{"compound": "SrY3In4", "space_group": "P4/mmm, no. 123", "system": "neutral vacancy on the In sublattice, 32-atom cell", "method": "HISS", "electronic density of states near the Fermi level (within about 0.4 eV) [states/eV per atom]": 0.476}
{"compound": "(100) Na2BaSiSe4 surface", "space_group": "I-42m, no. 121", "system": "3.7 Å film", "method": "DFT (PBEsol)", "valence band maximum below the vacuum level [eV]": 5.49}